Simulation summary

[r²SCAN+U] orthorhombic thulium orthoferrite: bulk elastic modulus = 200 GPa
[PBEsol+DMFT at 600 K with a fixed double counting, paramagnetic] Mg2NiTi5N8 (space group No. 166): DMFT spectral gap in the paramagnetic state = 0.0 eV, DMFT quasiparticle mass enhancement m*/mb = 2.98, DMFT Sommerfeld coefficient Cel/T per formula unit = 43.6 mJ/(mol K²), maximum instantaneous local moment along a single axis (DMFT) = 1.56 μB, DMFT long-time local moment along one axis in the paramagnetic state, maximum over sites = 1.36 μB
[r²SCAN] FeNi4SbTe2 (space group No. 7): site magnetic moment (max.) = 3.19 μB, magnetization = 0.00 T, magnitude of the spin polarization at the Fermi level = 0.00 %, energy of the lowest non-ferromagnetic order relative to the ferromagnetic state = -77 meV per magnetic atom
[r²SCAN] ScRh2As2 (space group No. 139): theoretical band gap Eg = 0.0 eV